{"formula": "Cd3Se2S", "sg": "Cc, no. 9", "xc": "AMSET without the carriers' screening of phonons (r2SCAN's bands fitted to HSE06's, with spin-orbit coupling)", "Fröhlich scattering fraction for holes in the impurity-free crystal at 300 K [%]": 92, "p-type power factor anisotropy at 300 K (AMSET, best-axis peak over worst-axis value at the same doping)": 1.2, "maximum p-type power factor along the best axis at 300 K from AMSET [μW/(cm K²)]": 5.9, "AMSET electrical conductivity at 300 K for a hole concentration of 10¹⁹ cm⁻³ [S/cm]": 29, "μh (p = 10¹⁹ cm⁻³, 300 K, AMSET) [cm²/(V s)]": 18}
{"formula": "HgZn2Se3", "sg": "Cc, no. 9", "xc": "AMSET without the carriers' screening of phonons (r2SCAN's bands fitted to HSE06's, with spin-orbit coupling)", "Fröhlich scattering fraction for holes in the impurity-free crystal at 300 K [%]": 97, "p-type power factor anisotropy at 300 K (AMSET, best-axis peak over worst-axis value at the same doping)": 1.2, "maximum p-type power factor along the best axis at 300 K from AMSET [μW/(cm K²)]": 6.0, "AMSET electrical conductivity at 300 K for a hole concentration of 10¹⁹ cm⁻³ [S/cm]": 35, "μh (p = 10¹⁹ cm⁻³, 300 K, AMSET) [cm²/(V s)]": 22}
{"formula": "LiCuAl2Te4", "sg": "I-4, no. 82", "xc": "AMSET without the carriers' screening of phonons (r2SCAN's bands fitted to HSE06's, with spin-orbit coupling)", "Fröhlich scattering fraction for holes in the impurity-free crystal at 300 K [%]": 96, "p-type power factor anisotropy at 300 K (AMSET, best-axis peak over worst-axis value at the same doping)": 1.1, "maximum p-type power factor along the best axis at 300 K from AMSET [μW/(cm K²)]": 9.8, "AMSET electrical conductivity at 300 K for a hole concentration of 10¹⁹ cm⁻³ [S/cm]": 76, "μh (p = 10¹⁹ cm⁻³, 300 K, AMSET) [cm²/(V s)]": 47}
{"formula": "wurtzite-derived magnesium germanium nitride", "xc": "AMSET without the carriers' screening of phonons (r2SCAN's bands fitted to HSE06's, with spin-orbit coupling)", "Fröhlich scattering fraction for holes in the impurity-free crystal at 300 K [%]": 55, "p-type power factor anisotropy at 300 K (AMSET, best-axis peak over worst-axis value at the same doping)": 3.3, "maximum p-type power factor along the best axis at 300 K from AMSET [μW/(cm K²)]": 8.9, "AMSET electrical conductivity at 300 K for a hole concentration of 10¹⁹ cm⁻³ [S/cm]": 37, "μh (p = 10¹⁹ cm⁻³, 300 K, AMSET) [cm²/(V s)]": 23}
{"formula": "stannite-type Cu2CdSiTe4", "xc": "AMSET without the carriers' screening of phonons (r2SCAN's bands fitted to HSE06's, with spin-orbit coupling)", "Fröhlich scattering fraction for holes in the impurity-free crystal at 300 K [%]": 93, "p-type power factor anisotropy at 300 K (AMSET, best-axis peak over worst-axis value at the same doping)": 1.0, "maximum p-type power factor along the best axis at 300 K from AMSET [μW/(cm K²)]": 14.7, "AMSET electrical conductivity at 300 K for a hole concentration of 10¹⁹ cm⁻³ [S/cm]": 188, "μh (p = 10¹⁹ cm⁻³, 300 K, AMSET) [cm²/(V s)]": 118}
{"formula": "AgMg2InTe4", "sg": "I-42m, no. 121", "xc": "AMSET without the carriers' screening of phonons (r2SCAN's bands fitted to HSE06's, with spin-orbit coupling)", "Fröhlich scattering fraction for holes in the impurity-free crystal at 300 K [%]": 92, "p-type power factor anisotropy at 300 K (AMSET, best-axis peak over worst-axis value at the same doping)": 1.1, "maximum p-type power factor along the best axis at 300 K from AMSET [μW/(cm K²)]": 8.2, "AMSET electrical conductivity at 300 K for a hole concentration of 10¹⁹ cm⁻³ [S/cm]": 50, "μh (p = 10¹⁹ cm⁻³, 300 K, AMSET) [cm²/(V s)]": 31}
{"formula": "AgZn2InTe4", "sg": "I-42m, no. 121", "xc": "AMSET without the carriers' screening of phonons (r2SCAN's bands fitted to HSE06's, with spin-orbit coupling)", "Fröhlich scattering fraction for holes in the impurity-free crystal at 300 K [%]": 96, "p-type power factor anisotropy at 300 K (AMSET, best-axis peak over worst-axis value at the same doping)": 1.0, "maximum p-type power factor along the best axis at 300 K from AMSET [μW/(cm K²)]": 10.0, "AMSET electrical conductivity at 300 K for a hole concentration of 10¹⁹ cm⁻³ [S/cm]": 94, "μh (p = 10¹⁹ cm⁻³, 300 K, AMSET) [cm²/(V s)]": 59}
{"formula": "Lu3CuO6", "sg": "P-1, no. 2", "xc": "AMSET without the carriers' screening of phonons (r2SCAN's bands fitted to HSE06's, with spin-orbit coupling)", "Fröhlich scattering fraction for holes in the impurity-free crystal at 300 K [%]": 87, "p-type power factor anisotropy at 300 K (AMSET, best-axis peak over worst-axis value at the same doping)": 357.2, "maximum p-type power factor along the best axis at 300 K from AMSET [μW/(cm K²)]": 11.9, "AMSET electrical conductivity at 300 K for a hole concentration of 10¹⁹ cm⁻³ [S/cm]": 11, "μh (p = 10¹⁹ cm⁻³, 300 K, AMSET) [cm²/(V s)]": 7}
{"formula": "Ga4GeSb2Te", "sg": "I-42m, no. 121", "xc": "AMSET without the carriers' screening of phonons (r2SCAN's bands fitted to HSE06's, with spin-orbit coupling)", "Fröhlich scattering fraction for holes in the impurity-free crystal at 300 K [%]": 82, "p-type power factor anisotropy at 300 K (AMSET, best-axis peak over worst-axis value at the same doping)": 1.0, "maximum p-type power factor along the best axis at 300 K from AMSET [μW/(cm K²)]": 21.1, "AMSET electrical conductivity at 300 K for a hole concentration of 10¹⁹ cm⁻³ [S/cm]": 359, "μh (p = 10¹⁹ cm⁻³, 300 K, AMSET) [cm²/(V s)]": 224}
{"formula": "Ta2Ni3Se8", "sg": "Pbam, no. 55", "xc": "AMSET without the carriers' screening of phonons (r2SCAN's bands fitted to HSE06's, with spin-orbit coupling)", "Fröhlich scattering fraction for holes in the impurity-free crystal at 300 K [%]": 90, "p-type power factor anisotropy at 300 K (AMSET, best-axis peak over worst-axis value at the same doping)": 1.5, "maximum p-type power factor along the best axis at 300 K from AMSET [μW/(cm K²)]": 28.7, "AMSET electrical conductivity at 300 K for a hole concentration of 10¹⁹ cm⁻³ [S/cm]": 87, "μh (p = 10¹⁹ cm⁻³, 300 K, AMSET) [cm²/(V s)]": 54}
{"formula": "chalcopyrite CdGeP2", "sg": "I-42d", "xc": "AMSET without the carriers' screening of phonons (r2SCAN's bands fitted to HSE06's, with spin-orbit coupling)", "Fröhlich scattering fraction for holes in the impurity-free crystal at 300 K [%]": 96, "p-type power factor anisotropy at 300 K (AMSET, best-axis peak over worst-axis value at the same doping)": 1.1, "maximum p-type power factor along the best axis at 300 K from AMSET [μW/(cm K²)]": 13.8, "AMSET electrical conductivity at 300 K for a hole concentration of 10¹⁹ cm⁻³ [S/cm]": 207, "μh (p = 10¹⁹ cm⁻³, 300 K, AMSET) [cm²/(V s)]": 129}
{"formula": "K5AgI4", "sg": "I4/mmm, no. 139", "case": "temperature: 300, carriers: holes, doping: 19", "xc": "DFT-r2SCAN", "Fröhlich scattering fraction for holes in the impurity-free crystal at 300 K [%]": 89, "polar optical phonon scattering rate of holes in the pure crystal at 300 K [per ps]": 442.8, "deformation potential E_def of the valence band [eV]": 0.9, "clamped-ion permittivity ε∞ used for AMSET transport calculations": 3.2}
{"formula": "Ba2CuScO4", "sg": "P4/mmm, no. 123", "xc": "AMSET without the carriers' screening of phonons (r2SCAN's bands fitted to HSE06's, with spin-orbit coupling)", "Fröhlich scattering fraction for holes in the impurity-free crystal at 300 K [%]": 98, "p-type power factor anisotropy at 300 K (AMSET, best-axis peak over worst-axis value at the same doping)": 3.9, "maximum p-type power factor along the best axis at 300 K from AMSET [μW/(cm K²)]": 7.1, "AMSET electrical conductivity at 300 K for a hole concentration of 10¹⁹ cm⁻³ [S/cm]": 8, "μh (p = 10¹⁹ cm⁻³, 300 K, AMSET) [cm²/(V s)]": 5}
{"formula": "MgGa2N2", "sg": "R-3m, no. 166", "xc": "AMSET without the carriers' screening of phonons (r2SCAN's bands fitted to HSE06's, with spin-orbit coupling)", "Fröhlich scattering fraction for holes in the impurity-free crystal at 300 K [%]": 63, "p-type power factor anisotropy at 300 K (AMSET, best-axis peak over worst-axis value at the same doping)": 21.8, "maximum p-type power factor along the best axis at 300 K from AMSET [μW/(cm K²)]": 46.2, "AMSET electrical conductivity at 300 K for a hole concentration of 10¹⁹ cm⁻³ [S/cm]": 93, "μh (p = 10¹⁹ cm⁻³, 300 K, AMSET) [cm²/(V s)]": 58}